DFT results

crystal  system  functional  remark  trap energy ET − EV for the 0/-1 transition, with respect to the In₀.₅Ga₀.₅As valence band [eV]
interstitial H near the interface of Al2O3 on As-terminated In0.5Ga0.5As(001)  As-terminated lower (001) surface of In₀.₅Ga₀.₅As adjoining Al₂O₃ (interface 2), 1.6 Å into In₀.₅Ga₀.₅As, attached to 1 As when the charge is +1 and 1 As when it is -1  HISS  one site in one model; a metastable level in HSE06; its depth differs with its charge; the same calculation in HSE06 missed its lab check  0.63